Computed values

compound & space group & case & theory & remark & result \\
\hline
hydroxylated monoclinic ZrO2(-111), with 4.5 bridging OH per nm², carrying the product of Mo(CO)6 → Mo(CO)5* + CO & - & reaction Mo(CO)5* + H2 → Mo(CO)5(H2) (which leaves the surface), 1.33 nm² cell & ωB97M-V//r²SCAN+rVV10 & not checked against measurements & activation barrier (from the adsorbed state) 0.97 eV; transition-state energy (relative to the separated reactants) 0.74 eV; reaction energy (from the separated reactants to the adsorbed products) 0.33 eV; reaction energy (from the separated reactants to the separated products) 1.03 eV; desorption energy of the gaseous product 0.70 eV \\
interstitial H in amorphous In-Ga-Zn oxide (In:Ga:Zn = 1:1:2) & - & charge +1, as a hydroxyl whose O is bonded to Ga at 1.85 Å, In at 2.16 Å, with the next O 1.81 Å from H & r²SCAN & a learned potential made the glass; this method's wavenumbers just missed their lab check & harmonic O-H stretch wavenumber 3222 cm-1; O-H bond length 0.990 Å; Bader charge of H 0.64 e \\
amorphous phase of In-Ga-Zn-O with 1:2:1 cation stoichiometry & - & In atom (bonded to 5 O; 3.95 Å from the defect) at an O vacancy holding one H (charge +1; as H on metal; the missing O was bonded to 1 In, 2 Ga and 1 Zn; nearest metals Ga at 1.8 Å, In at 2.0 Å, Ga at 2.5 Å, Zn at 2.6 Å and Ga at 3.7 Å) & r²SCAN & not checked against measurements; a learned potential made the glass; without the cell's charged background, about 0.2 eV higher per unit of positive charge; with the core hole its sign may differ & initial-state In 1s binding-energy shift (relative to its element's mean in the defect-free film) 0.08 eV; initial-state In 1s binding-energy shift (relative to the same atom without the defect) 0.14 eV \\
intermediate in the aqueous cleavage of the Si-O bond of Si(OH)3-OSO2OH (a cluster model of SiO2 in sulfuric acid) by H3PO4 & - & 3 further explicit waters, etchant at 1 mol/L, associative path; at this point: adduct & B3LYP-D4/C-PCM & - & Si-O distance (bond to the leaving group) 1.850 Å \\
wurtzite Al$_{0.67}$Sc$_{0.33}$N:Zn (6.25% of cation sites) with compensating N vacancies (2.08% of N sites) & - & 0 GPa, one Al$_{29}$Sc$_{16}$Zn$_{3}$N$_{47}$ quasirandom supercell, lowest of the unconstrained ferroelectric switching paths found, 48 formula units & r²SCAN & not checked against measurements & switching barrier 59.9 meV per formula unit \\
Ta single atom + 21.8° 5/7 tilt GB (N-N bonds) in free-standing h-BN monolayer & - & binding site reached from above the sheet & r²SCAN+rVV10 & - & Bader charge of Ta 0.51 e; Hirshfeld moment of Ta 2.54 μB; net spin moment 3 μB; shortest Ta-B distance 2.23 Å; shortest Ta-N distance 2.37 Å \\
rutile TiO2 with 2 Al for Ti and 1 O vacancy in 8 formula units & - & lowest arrangement found, (100) film at +2% biaxial strain, space group P1 & DD-PBE0 on r²SCAN+rVV10 geometries & not checked against measurements & calculated band gap 3.82 eV \\
decomposition of surface-bound CH$_{3}$CH(CH$_{3}$)OH to surface-bound CH$_{3}$CH(CH$_{2}$)OH and hydrogen adatom on W(110) & - & - & RPBE//rev-vdW-DF2 & - & activation barrier from the adsorbed reactant 0.90 eV; energy of the transition state relative to the gas-phase reactant 0.65 eV \\
B2 AuZn & Pm-3m, No. 221 & structure optimized with r2SCAN & HSE06 + Boltzmann transport with a constant relaxation time & the same calculation in r2SCAN missed its lab check on Hall coefficients for a constant mean free path; the lattice has imaginary phonons at 295 K in one or more functionals & ordinary weak-field Hall coefficient at 295 K (negative if electron-like) 0.147 ×10⁻¹⁰ m³/C \\
amorphous InGaZnO4 (cooled at 3 K/ps) & - & O atom (bonded to 1 Ga and 3 Zn; 3.28 Å from the defect) at an O vacancy (charge +2; the missing O was bonded to 2 In, 1 Ga and 1 Zn; nearest metals In at 2.3 Å, Zn at 2.4 Å, In at 2.4 Å, Ga at 2.7 Å and Zn at 3.2 Å) & r²SCAN & such values missed their lab check; a learned potential made the glass & quadrupole coupling C_Q of ¹⁷O 2.82 MHz; field-gradient asymmetry η 0.48 \\
initially unpassivated TiN(100) with oxygen adsorbed to an areal density of 22.4 atoms/nm² & - & lateral cell area of 0.71 nm² & rev-vdW-DF2//r²SCAN+rVV10 & a rebuilt layer, which a real surface needn't reach; the slab may be too thin & work function 5.17 eV; change in work function from the unmodified surface 1.98 eV \\
amorphous SiO$_{2}$ with 4.1 OH per 100 Å² of surface & - & reaction O-H* + AlMe2(OiPr) → O-AlMe(OiPr)* + CH4 (AlMe2(OiPr) = isopropoxodimethylaluminium), lateral cell area: 1.45 nm² & rev-vdW-DF2//r²SCAN+rVV10 & not checked against measurements; one patch of a glass that a learned potential made; the slab has a lower form & reaction energy (from the separated reactants to the separated products) -2.94 eV \\